First-principles data

Task: estimate the transition-state theory on r2SCAN+rVV10 result for the reaction 2 C6H5S* → (C6H5S)2 at a full inhibitor layer of benzenethiol (bound by PhSH → C6H5S* + ½ H2; 5.4 per nm²) on bare Cu(111) (1.48 nm² cell) (remark: this method missed its lab check on layers' densities and losses; from a constrained structure, not a true saddle; with estimated vibrations).
Answer: Arrhenius activation energy Ea,f of the forward step, T = 250 °C 2.02 eV, forward Arrhenius parameter lg(A/s⁻¹) at 250 °C 13.5 and log10 of the forward rate constant in s⁻¹ at 250 °C -6.0

Task: estimate the transition-state theory on optB88-vdW//r2SCAN+rVV10 result for the reaction CHO2* → H* + CO2 at a full inhibitor layer of HCOOH (bound by HCOOH → CHO2* + ½ H2; 7.2 per nm²) on bare Mo(110) surface (1.54 nm² surface unit cell) (remark: r2SCAN+rVV10 missed its lab check on layers' densities and losses; a higher saddle may lie on the way).
Answer: Arrhenius activation energy Ea,f of the forward step, T = 250 °C 1.43 eV, log10 of the forward rate constant in s⁻¹ at 250 °C -0.1 and log10 of the backward rate constant (s⁻¹) at 250 °C 7.3

Task: estimate the transition-state theory on r2SCAN+rVV10 result for the reaction C3H7ClSi* → C3H7* + ClSi* at a full inhibitor layer of trichloro(propyl)silane (bound by Si(nPr)Cl3 → SiC3H7Cl* + 2 Cl*; 1.3 per nm²) on bare Ru(0001) surface (1.57 nm² surface unit cell) (remark: this method missed its lab check on layers' densities and losses; a higher saddle may lie on the way; an unconfirmed saddle; with estimated vibrations).
Answer: Arrhenius activation energy Ea,f of the forward step, T = 250 °C 0.77 eV, forward Arrhenius parameter lg(A/s⁻¹) at 250 °C 13.5, log10 of the forward rate constant in s⁻¹ at 250 °C 6.1 and log10 of forward reaction events per site per second at 250 °C, disregarding the reverse reaction 6.1

Task: estimate the transition-state theory on HSE06-D3(BJ)//r2SCAN+rVV10 result for the reaction C6H9* + H* → BuCCH at a full inhibitor layer of 1-hexyne (bound by BuCCH + OH* → C6H9* + H2O; 5.0 per nm²) on amorphous HfO2 with 6.7×10¹⁴ OH/cm² (1.19 nm² surface unit cell) (remark: r2SCAN+rVV10 missed its lab check on layers' densities and losses; one patch of a glass that a learned potential made; the reference surface relaxed to a lower form).
Answer: Arrhenius activation energy Ea,f of the forward step, T = 250 °C 0.69 eV, log10 of the forward rate constant in s⁻¹ at 250 °C 6.9, log10 of the backward rate constant (s⁻¹) at 250 °C 6.0 and log10 of the first-order rate constant for desorption of the gaseous product in s⁻¹ at 250 °C 12.8

Task: estimate the transition-state theory on HSE06-D3(BJ)//r2SCAN+rVV10 result for the reaction C6H6N* + H* → aniline at a full inhibitor layer of aniline (bound by aniline + OH* → C6H6N* + H2O; 2.3 per nm²) on hydroxylated monoclinic ZrO2(-111), with 4.5 bridging OH per nm² (1.33 nm² cell) (remark: r2SCAN+rVV10 missed its lab check on layers' densities and losses).
Answer: Arrhenius activation energy Ea,f of the forward step, T = 250 °C 0.22 eV, log10 of the forward rate constant in s⁻¹ at 250 °C 10.5, log10 of the backward rate constant (s⁻¹) at 250 °C 10.1, EA (Arrhenius) for volatile product desorption at 250 °C 1.80 eV and log10 of the first-order rate constant for desorption of the gaseous product in s⁻¹ at 250 °C 0.7

Task: estimate the transition-state theory on optB88-vdW//r2SCAN+rVV10 result for the reaction C4H10N* → C4H9N + H* at a full inhibitor layer of butylamine (bound by BuNH2 → C4H10N* + ½ H2; 6.1 per nm²) on bare W(110) surface (1.48 nm² surface unit cell) (remark: r2SCAN+rVV10 missed its lab check on layers' densities and losses).
Answer: Arrhenius activation energy Ea,f of the forward step, T = 250 °C 0.96 eV, log10 of the forward rate constant in s⁻¹ at 250 °C 3.9, log10 of the backward rate constant (s⁻¹) at 250 °C 8.1, EA (Arrhenius) for volatile product desorption at 250 °C 1.16 eV and log10 of the first-order rate constant for desorption of the gaseous product in s⁻¹ at 250 °C 8.8

Q: What does transition-state theory on r2SCAN+rVV10 give for the reaction C4H9S* → C4H8 + S* + H* at a full inhibitor layer of butanethiol (bound by BuSH + OH* → C4H9S* + H2O; 3.1 per nm²) on amorphous Ta2O5 with 4.7×10¹⁴ OH/cm² (1.27 nm² surface unit cell) (remark: this method missed its lab check on layers' densities and losses; one patch of a glass that a learned potential made; the slab has a lower form)?
A: The Arrhenius activation energy Ea,f of the forward step, T = 250 °C is 1.80 eV, the forward Arrhenius parameter lg(A/s⁻¹) at 250 °C is 13.1, the log10 of the forward rate constant in s⁻¹ at 250 °C is -4.2, the log10 of the backward rate constant (s⁻¹) at 250 °C is 8.0, the EA (Arrhenius) for volatile product desorption at 250 °C is 0.41 eV and the log10 of the prefactor of desorption of the gaseous product in s⁻¹ at 250 °C is 16.3.

Task: estimate the transition-state theory on HSE06-D3(BJ)//r2SCAN+rVV10 result for the reaction C2H3O2* + H* → AcOH at a full inhibitor layer of acetic acid (bound by AcOH + NH2* → C2H3O2* + NH3; 4.3 per nm²) on amorphous Si3N4 with 4.3 NH2 and 4.3 NH per 100 Å² of surface (1.16 nm² surface unit cell) (remark: r2SCAN+rVV10 missed its lab check on layers' densities and losses; a higher saddle may lie on the way; its edge-sharing tetrahedra may be unusually reactive; one patch of a glass that a learned potential made; the saddle may be that of another motion; the slab has a lower form).
Answer: Arrhenius activation energy Ea,f of the forward step, T = 250 °C 2.17 eV, log10 of the forward rate constant in s⁻¹ at 250 °C -8.3 and log10 of the backward rate constant (s⁻¹) at 250 °C 10.7

Task: estimate the transition-state theory on ωB97M-V//r2SCAN+rVV10 result for the reaction C2H5S* + H* → EtSH at a full inhibitor layer of ethanethiol (bound by EtSH + OH* → C2H5S* + H2O; 4.5 per nm²) on amorphous Al2O3 with 7.2×10¹⁴ OH/cm² (1.11 nm² surface unit cell) (remark: r2SCAN+rVV10 missed its lab check on layers' densities and losses; an unconfirmed saddle; one patch of a glass that a learned potential made; the slab has a lower form; with estimated vibrations).
Answer: Arrhenius activation energy Ea,f of the forward step, T = 250 °C 0.95 eV, log10 of the forward rate constant in s⁻¹ at 250 °C 4.3 and log10 of the backward rate constant (s⁻¹) at 250 °C 11.1

Q: What does transition-state theory on optB88-vdW//r2SCAN+rVV10 give for the reaction C4H9S* → C4H8 + SH* at a full inhibitor layer of butanethiol (bound by BuSH → C4H9S* + ½ H2; 5.6 per nm²) on clean TiN(100) (1.78 nm² surface unit cell) (remark: r2SCAN+rVV10 missed its lab check on layers' densities and losses; with estimated vibrations)?
A: The Arrhenius activation energy Ea,f of the forward step, T = 250 °C is 2.54 eV, the log10 of the forward rate constant in s⁻¹ at 250 °C is -10.9, the log10 of the backward rate constant (s⁻¹) at 250 °C is -5.7 and the log10 of the first-order rate constant for desorption of the gaseous product in s⁻¹ at 250 °C is 12.3.

Task: estimate the transition-state theory on r2SCAN+rVV10 result for the reaction C4H10O3P* + H* → BuPO3H2 at a full inhibitor layer of butylphosphonic acid (bound by BuPO3H2 + OH* → PC4H10O3* + H2O; 3.4 per nm²) on amorphous SiO2 with 4.1 OH per nm² (1.45 nm² cell) (remark: this method missed its lab check on layers' densities and losses; one patch of a glass that a learned potential made; the slab has a lower form).
Answer: Arrhenius activation energy Ea,f of the forward step, T = 250 °C 2.31 eV, forward Arrhenius parameter lg(A/s⁻¹) at 250 °C 13.7 and log10 of the forward rate constant in s⁻¹ at 250 °C -8.5

Task: estimate the transition-state theory on optB88-vdW//r2SCAN+rVV10 result for the reaction C6H11O* + H* → C6H12O at a full inhibitor layer of 3-hexyne (bound by hexyne + H* → C6H11*; 2.7 per nm²) on amorphous TiO2 with 4.1×10¹⁴ OH/cm² (1.46 nm² surface unit cell) (remark: r2SCAN+rVV10 missed its lab check on layers' densities and losses; one patch of a glass that a learned potential made).
Answer: Arrhenius activation energy Ea,f of the forward step, T = 250 °C 0.68 eV, log10 of the forward rate constant in s⁻¹ at 250 °C 6.5, log10 of the backward rate constant (s⁻¹) at 250 °C 12.9, EA (Arrhenius) for volatile product desorption at 250 °C 1.51 eV and log10 of the first-order rate constant for desorption of the gaseous product in s⁻¹ at 250 °C 4.2